First-principles data

NbAg₃ in No. 129 / HSE06 (remark: without LO-TO splitting) / ω_max(Γ) 220 cm⁻¹
In2Al2NP3 in Pmm2, +1.5% uniaxial strain along [010] / HISS / mean atomic volume 19.7 A^3/atom
Cd₃Zn₃SeTe₅ in No. 156, at 2 GPa / r2SCAN / mean atomic volume 29.6 A^3/atom
CaCdAl8O14 in C2, +0.75% uniaxial strain along [010] / r²SCAN+D3(BJ) / mean high-frequency relative permittivity 2.778 / long-wavelength refractive index n_∞ averaged over polarisation directions 1.667
BePbSb₂ in No. 122, biaxial ε_∥ = +1%, (100) plane / HSEsol / calculated energy band gap 0.00 eV
La₂NiZn in No. 38, at 4.5 GPa / HSE06 (remark: without LO-TO splitting) / ω_max(Γ) 195 cm⁻¹
Ba₄C₃F in No. 221 / LDA / DOS within ~0.2 eV of E_F 1.338 states/eV per atom
ordered CdS₀.₂₅Se₀.₅Te₀.₂₅ in No. 115 / LDA / single-crystal elastic constant C13 50.31 GPa / single-crystal elastic constant C33 66.18 GPa / single-crystal elastic constant C44 22.54 GPa / ν (Hill average) 0.370 / longitudinal wave velocity of the polycrystalline aggregate 3.698 km s⁻¹ / S-wave velocity of the polycrystalline material 1.679 km s⁻¹
BaScAs in No. 129 / r²SCAN+SOC / mean atomic volume 33.9 A^3/atom
Sc6In4AlGa in I4/mmm / revTPSS (remark: doubtful: it includes the strain energy of another functional's geometry) / enthalpy of mixing ΔH_mix from the P4/mmm end members Sc₃In₂Al and Sc₃In₂Ga 3.512 meV atom⁻¹
VIr₂Zn in No. 123 / PBEsol / mean atomic volume 13.5 A^3/atom
ordered Ga₀.₅Al₀.₅BP₂ in No. 38 / PBEsol / calculated energy band gap 0.59 eV
ZrTi₂B₂ in No. 139 / PBEsol / single-crystal elastic constant C33 393.9 GPa / single-crystal elastic constant C44 128.2 GPa / direction-averaged ω_p 5.072 eV / ω_p (basal plane) 5.045 eV / c-axis Drude plasma frequency 5.125 eV / direction-averaged ρλ 8.265 10⁻¹⁶ Ω m²
KBrCl₂ in No. 166 / HISS / softest optical mode frequency at q = 0 (negative if unstable) 43.60 cm⁻¹
montroydite (mercury(II) oxide), biaxial ε_∥ = +2%, (001) plane / PET-OMAD-S+D3(BJ) (machine-learned potential) / strain energy E_s 3.448 meV atom⁻¹ / mean in-plane stress σ_∥ (positive = tensile) 1.800 GPa
IrPtNi₂Si₂ in No. 99 / HSE06 (remark: without LO-TO splitting) / ω_max(Γ) 457 cm⁻¹